Calculated properties

ordered Na<sub>0.5</sub>Li<sub>0.5</sub>NbO<sub>3</sub> (R3, rhombohedral), neutral sodium-on-lithium antisite (Na<sub>Li</sub>), 40-atom cell, from the pure elements by DFT (r2SCAN) (remark: doubtful: it includes the strain energy of another functional's geometry) -> formation energy 0.4 eV